Task: estimate the HSE06 with spin–orbit coupling result for mobile electrons in ZrGeTe$_4$ (space group Cmc2$_1$).
Answer: highest power factor over relaxation time (300 K) 7.0 ×10¹⁰ W/(m K² s), highest power factor over relaxation time (600 K) 18 ×10¹⁰ W/(m K² s) and highest power factor over relaxation time (900 K) 27 ×10¹⁰ W/(m K² s)

Q: What does r2SCAN+U give for KVOF$_3$ (space group Pnma)?
A: The mean on site force constant (K) is 40 N/m, the mean on site force constant (V) is 569 N/m, the mean on site force constant (O) is 285 N/m and the mean on site force constant (F) is 126 N/m.